DFT results

Crystal, Symmetry, Case, Method, Remark, Result
Ti₂CN, "I4₁/amd, #141", "Ni_N center, atomically ordered alloy", optB86b-vdW on r2SCAN geometries, not checked against measurements, solution energy (against bulk Ni and N2) 5.36 eV
MgZn7Se8, F-43m, "Sb on Se's site, an ordered alloy, on the 16e site with 4 Zn neighbours at a mean 2.47 Å, with the pure elements as reservoirs", rev-vdW-DF2 with HSE06 band edges, not checked against measurements, formation energy with Fermi level in mid gap 2.53 eV; most stable charge with Fermi level in mid gap -1 e
"rearranged amorphous InGaZnO₄ with OH, then modified by replacing OH with Cl (3.4 per nm²)", -, "recoil ejection of InCl from the surface, T = 0 K, supercell area 1.16 nm², outward normal recoil of the whole InCl species, with its In atom 1.89 Å deeper than the topmost atom and 4 In–O bonds to the surface", r2SCAN molecular dynamics, not checked against measurements; a learned potential made the glass, outward kinetic energy left to the InCl(OH) once it has escaped (estimated after a recoil of 14.02 eV) 1.18 eV; outward kinetic energy left to the InCl(OH) once it has escaped (estimated after a recoil of 14.5 eV) 2.38 eV
the gas-phase abstraction MoH2(EtCp)2 + H → MoH2(cyclo[C(CHCH3)CHCHCHCH])(EtCp) + H2, -, -, ωB97X-D3(BJ), -, reaction entropy at 298 K and 1 bar 26.8 J/(mol K); zero-point contribution to the reaction enthalpy -11.4 kJ/mol
Ni atom dissolved interstitially in amorphous SiOCN with 11% H content, -, "charge state -1, E_F at midgap, averaged over the lowest-energy site of each cell", DD-PBE0 on r2SCAN geometries, not checked against measurements; the glass is a bond-switching model; this method may prefer other sites, solution energy (against a free Ni atom) -0.47 eV
hexagonal GeO₂, -, "(Hf_Ge–P_Ge) defect complex, charge 0, spin 1/2, about C1 symmetry, nucleus: O with 2 Ge at 1.73 to 1.77 Å, 1.77 Å from the atom with the most spin", HSE06, this charge is never the stable one, isotropic ¹⁷O hyperfine coupling a -106 MHz; axial ¹⁷O hyperfine coupling b (A∥ = a + 2b) -12.5 MHz; quadrupole coupling eQVzz/h of ¹⁷O -7.52 MHz; field-gradient asymmetry η 0.46; net spin on the atom (in its Voronoi cell) 0.081 electrons; net s spin on the atom (in its PAW sphere) 0.012 electrons
clean Si(111)-2×2 with adatoms, -, "reaction P(SiH3)3(g) → P(SiH3)2* + SiH3* (dissociative adsorption; P(SiH3)2 goes to the Si adatom and SiH3 to the Si rest atom) at an adatom and the nearest rest atom (bare Si and bare Si), 1.54 nm² cell", rev-vdW-DF2//r2SCAN+rVV10, not checked against measurements, reaction energy (from the separated reactants to the product) -2.28 eV
GaN in the NaCl (B1) structure containing 16.7% lithium and 16.7% niobium on the metal sites, -, "0 GPa, Ga₃₂Li₈Nb₈N₄₈ quasirandom supercell, single configuration", HSE06 on r2SCAN+rVV10 geometries, the same calculation in r2SCAN+rVV10 missed its lab check, energy relative to the wurtzite phase 334.7 meV per formula unit
H-occupied O vacancy in amorphous Sn-Zn oxide with Sn:Zn = 1:2, -, site average, HSE06 (relaxed in HSE06), a learned potential made the glass; not checked against measurements, "reaction energy per H of filling the vacancy from H2 gas (negative if favourable) (charge 0 when empty and +1 when filled, Fermi level at the conduction band minimum) 0.01 eV; reaction energy per H of filling the vacancy from H2 gas (negative if favourable) (charge +2 when empty and +1 when filled, Fermi level at the conduction band minimum) -0.77 eV"
"hydroxylated monoclinic HfO2(-111), with 2.3 terminal OH and 2.3 bridging OH per nm²", -, "reaction O-H* + SiMe3(NHSiMe3) → O-SiMe3* + SiMe3(NH2) (first ligand exchange), 1.31 nm² cell", RPBE//r2SCAN+rVV10, not checked against measurements; a more strongly bound state lies off this path, adsorption energy before reaction (negative if bound) 1.08 eV
β-Si₃N₄(0001) surface with 6.0 OH and 6.0 NH groups per nm², -, "surface O atom (bonded to Si, and to Zr of the adsorbate; accepting 2 H bonds from N; 0.2 Å above the adsorbate-free surface's top heavy atom) beside reacted ZrCp(NMe2)3 (turned into C11H24N3Zr (with H from the slab, on O)), adsorption density 0.67 nm⁻²", HSE06 ΔSCF on r2SCAN+rVV10 geometries, "its lab check passed, but had no case like this; the surface is metastable, as it has a lower form; other products may be lower", "core-level O 1s binding energy (from the vacuum level of the adsorbate-free surface, calibrated to one measured line) 535.66 eV"
ordered In₀.₅Ga₀.₅As, -, "lattice As atom given an initial recoil energy, CuAu-ordered zinc blende structure, bonded to 2 Ga and 2 In, 144-atom cell at 0 K, kicked along [1 -0.15 -0.7], 42° from pointing at a bonded neighbour, on a line that passes 1.1 Å from the As atom 4.2 Å ahead, one trajectory after a recoil of 15.7 eV", HSE06 on r2SCAN geometries, not checked against measurements, potential energy over the perfect crystal's (at the trajectory's highest frame) 12.56 eV